Calculated properties

Calculations on N on O's site in amorphous InGaZnO4 (cooled at 3 K/ps) (at an O site originally bonded to Ga at 1.85 Å, Zn at 1.97 Å, Zn at 2.14 Å, In at 2.21 Å) with r2SCAN (remark: a learned potential made the glass; not checked against measurements, and a related check on crystals missed; one site in one model) yield a ΔE for filling V_O with ½N2 (q = 0 → -1, EF = E_CBM, negative if favorable) of -0.11 eV and a ΔE for filling V_O with ½N2 (q = +2 → -1, EF = E_CBM, negative if favorable) of -0.04 eV.